First-principles data

| crystal | system | method | remark | ¹⁷O quadrupole coupling C_Q (eQV_zz/h) [MHz] | quadrupolar asymmetry parameter ηQ |
|---|---|---|---|---|---|
| underdense amorphous InGaZnO4 of density 5.53 g/cm³ | O atom (bonded to 1 In, 2 Ga and 1 Zn; 3.94 Å from the defect) at an O vacancy (charge +2; the missing O was bonded to 2 In and 1 Zn; nearest metals In at 2.2 Å, In at 2.4 Å, Zn at 2.6 Å, Zn at 3.7 Å and Zn at 3.7 Å) | DFT (r2SCAN) | such values missed their lab check; a learned potential made the glass | 4.02 | 0.10 |